{"formula": "InGaZnO4 in the amorphous phase", "case": "O atom (bonded to 1 In, 1 Ga and 2 Zn; 2.71 Å from the defect) at an O vacancy holding one H (charge -1; as H on metal; the missing O was bonded to 1 Ga and 2 Zn; nearest metals Ga at 1.8 Å, Zn at 2.1 Å, In at 2.5 Å, Zn at 3.0 Å and Zn at 3.4 Å)", "xc": "r²SCAN", "remark": "not checked against measurements; a learned potential made the glass; metals trap two of the electrons, and in HSE06 such forms are almost never as stable as charge +1; includes a lasting rearrangement of the glass; without the cell's charged background, about 0.2 eV higher per unit of positive charge; with the core hole its sign may differ", "initial-state O 1s core-level binding energy shift relative to the O average in the defect-free film [eV]": 0.72, "initial-state oxygen 1s core-electron binding energy minus that of the same atom without the defect [eV]": 0.18}
{"formula": "α-cristobalite SiO2(101) with 4.9 NH2 per nm²", "case": "Hf atom (in Cl3Hf; bonded to 3 Cl, and to 3 N of the surface) of the adsorbed product of the step N-H* + HfCl4 → N-HfCl3* + HCl, coverage 0.61 per nm²", "xc": "r2SCAN ΔSCF on r2SCAN+rVV10 geometries", "remark": "not checked against measurements; one of several forms of this termination; the surface is metastable, as it has a lower form; the product may have lower forms; less sure for a transition metal in a compound", "hafnium 4f7/2 core-electron binding energy shift (ΔCEBE) from Hf bonded to 4 Cl in gaseous HfCl4 [eV]": -3.20, "Hf 4f7/2 initial-state shift vs. Hf bound to 4 Cl in HfCl4(g) [eV]": -2.31, "Hf 4f7/2 core-level shift minus its initial-state part, relative to Hf bonded to 4 Cl in gas-phase HfCl4 [eV]": -0.89}